First-principles data

Sr₃Te₄ in C2/m, #12 by r2SCAN+rVV10 -> volume 38 Å³/atom
Hf3Ge in P42/n by r²SCAN -> shear modulus 68 GPa, Young's modulus 174 GPa
Ti5V in Amm2 by r²SCAN -> net magnetic moment 0.0 μB/atom
MgWF₆ in R3̄, #148 by r2SCAN+U -> shear modulus 17 GPa, Young's modulus 40 GPa
ThSi2-type YSi2 in I41/amd, interstitial F by r²SCAN -> binding energy of one added F atom 3.03 eV, volume that one added F atom takes up 11.6 Å³, change of the cell's net moment with one F atom added 0.00 μB
Sr24Sb8Po(BO2)(BO3)7 in Amm2 by r²SCAN -> net magnetic moment 0.0 μB/atom
Ba₄Ti₃O₁₀ in Fmm2, #42 by r²SCAN -> depth of the self-trapped electron's level 1.19 eV, electron self-trapping energy 0.37 eV, depth of the level of an electron self-trapped on Ti 1.19 eV
Li3YPt2 in C2/m, (100) surface by r²SCAN -> work function 3.3 eV
La₂AgIn₈ in P4/mmm, #123, oxygen interstitial defect (Oᵢ) by r²SCAN -> binding energy of one added O atom 2.78 eV, volume that one added O atom takes up 14.6 Å³, change of the cell's net moment with one O atom added 0.00 μB
monoclinic LaTaO4 in P21/c, interstitial Cu by the study of a defect (r2SCAN, against HSE06's band edges) -> defect's formation energy in mid-gap, under the growth that favours it 1.47 eV, interstitial's formation energy in mid-gap, from its element 1.47 eV
FePd₂₃Sb₁₂Te₁₂ in R3, #146 by r²SCAN (remark: the magnetic order is undecided) -> largest atomic moment 3.13 μB, magnetisation 0.00 T, size of the spin polarisation at Fermi level 0.00 %, lead of parallel spins over the best other order -4 meV per magnetic atom
Sr2Pd6As in C2/m by r²SCAN -> bulk modulus 101 GPa